DFT results

| Crystal | Symmetry | Case | Theory | Computed largest energy gap near the Fermi level [eV] | Computed HOMO-LUMO gap [eV] |
|---|---|---|---|---|---|
| In7GaSe7S | Pm | neutral Se vacancy (site 2 of 7), 32-atom cell | CAM-B3LYP | 2.948 | 2.948 |